With r²SCAN+rVV10, we obtain for ZnInNS (space group P3m1, #156) a ρ of 5.44 g/cc, an energy relative to competing phases of 50 meV/atom and a cohesive energy of the solid of 3.56 eV atom⁻¹.
With DFT (r2SCAN), we obtain for NdCdPO (space group P4/nmm, #129) a V/N of 19.3 A^3/atom.
Calculations on Ho13Cr5Sb6O42 (space group C2/m, #12) with r²SCAN+U yield a ρ of 7.92 g/cc and an energy relative to competing phases of 4 meV/atom.
With DFT (r2SCAN), we obtain for SnVO2 (space group R-3m) (remark: the magnetic order is undecided) a maximum magnetic moment on an individual atom of 1.50 μB, a saturation magnetization of 0.00 T, an unsigned degree of spin polarisation at E_F of 0.00 % and a ferromagnetic stabilization energy relative to the lowest competing magnetic order of -2 meV per magnetic atom.
With DFT-PBEsol, we obtain for Li2CuAl (space group F-43m, #216) a ρ of 3.24 g/cc and a DOS at E_F of 0.33 per eV per atom.
With DFT (r2SCAN), we obtain for Li2Sr8O(O2)8 (space group I4/mmm, #139) a computed bandgap energy of 3.62 eV.
With r²SCAN+U, we obtain for Mg12HfV4O18 (space group P2/m) a K_0 of 162 GPa.
Calculations on Na3Au2InO4 (space group I222, #23) with hybrid DFT (HSE06) yield a computed bandgap energy of 2.19 eV.